[optB88-vdW//rev-vdW-DF2] Hf(CH₃)₂* + H* → Hf(CH₃)* + CH₄* on the Si-terminated HfSi(210) surface (b < c < a) (remark: the same calculation in rev-vdW-DF2 missed its lab check; the saddle is only one stage's, and another may be higher; a lower minimum lies just before the saddle; DFT didn't follow the whole path): activation energy relative to the separately adsorbed reactants = 1.01 eV